Simulation summary

When chalcopyrite ZnSiP2 (space group I-42d) (-2.4% biaxial strain in the (110) plane) is calculated with r2SCAN, the conduction-band effective mass is 0.34 m₀. When unstrained ZnSiP2 (I-42d) is measured, the electron mass is 0.11 m_e (300 K, Hall effect). We ran HSE06 on NbIr4Al (space group F-43m) (remark: without LO-TO splitting) and found that its maximum zone-center phonon frequency (no LO-TO splitting) is 292 cm^-1. We ran PBEsol on MoIr3Mn2 (space group C2/m) (remark: not the ground state) and found that its average of the 12 shortest interatomic distances from the Mn site is 2.659 angstrom. When URuAl5 (space group P4/mmm) is calculated with PBEsol (remark: not the ground state), the N(E) within ~0.2 eV of E_F is 0.866 states/eV per atom, the spin polarisation in the vicinity of the Fermi level is 17.09 %, the modulus of rigidity (Hill average) is 76.96 GPa, the isotropic Young's modulus in the Voigt–Reuss–Hill (VRH) scheme is 188.4 GPa, the elastic constant C11 is 213.1 GPa and the elastic constant C12 is 43.46 GPa. We ran r2SCAN on Pt2In (space group P63/mmc) (+2% biaxial strain in the (0001) plane) and found that its V/N is 17.4 Å^3/atom. We ran WC on TiCoNi₂ (space group P4/mmm) and found that its V/N is 11.2 Å^3/atom. We ran LAK on Hf3In (space group P63/mmc) and found that its ΔH_f is -0.10 eV atom⁻¹. When Cu₅Al₆ (space group Immm) is calculated with LDA, the N(E) within ~0.4 eV of E_F is 0.272 states/eV per atom. We ran r2SCAN on Mn₃Pt₂Fe₃ (space group R3̄m) (remark: not the ground state) and found that its mass density is 10.76 g/cm³, its average nearest-neighbor distance ⟨d_NN⟩ is 2.565 angstrom, its a is 4.290 angstrom, its length of lattice vector c is 20.98 angstrom and its average Mn-site bond length (first coordination sphere) is 2.783 angstrom. We ran r2SCAN on ScHfCoZn (space group P4mm) (NSP calculation) and found that its N(E) within ~0.4 eV of E_F is 0.698 states/eV per atom. We ran r2SCAN on RhAgRu₆ (space group P2/m) and found that its lowest q = 0 optical phonon frequency ν_opt (minus sign if imaginary) is 69.35 cm^-1. When C₂₈H₁₅N₅ (space group P1̄) (pressure: 1 GPa) is calculated with rVV10, the N(E) within ~0.4 eV of E_F is 0.099 states/eV per atom.